Simulation summary

HSE06 gives RbLuCu₂P₂ (No. 164) a theoretical bandgap energy of 0.00 eV.